{"formula": "CdMgS2", "sg": "Cmc21", "xc": "MVS", "calculated band gap [eV]": 2.40}
{"formula": "AuSnSb", "sg": "F-43m", "xc": "HSE06", "remark": "doubtful: it includes the strain energy of another functional's geometry", "energy of formation [eV/atom]": 0.00}
{"formula": "CoPdNi2Si4", "sg": "Pm", "xc": "LDA", "density of states within about 0.2 eV of the Fermi level [states/eV per atom]": 0.266}
{"formula": "SnGe", "sg": "Pmma", "xc": "BLYP", "transverse speed of sound in a polycrystal [km/s]": 2.197, "elastic Debye temperature [K]": 226.9}
{"formula": "Ag8Si", "sg": "I4/mmm", "xc": "PBEsol", "volume [Å³/atom]": 16.4}
{"formula": "MgCd2Zn3S6", "sg": "P3m1", "xc": "SCAN0", "calculated smallest direct gap [eV]": 3.468}
{"formula": "TaPtCoZn", "sg": "F-43m", "xc": "BLYP", "remark": "not the ground state; doubtful: it includes the strain energy of another functional's geometry", "energy of formation [eV/atom]": -0.25}
{"formula": "InCrO2", "sg": "C2/m", "case": "biaxially strained by +1.5% in the (010) plane", "xc": "r2SCAN", "net moment [μB/atom]": 0.00}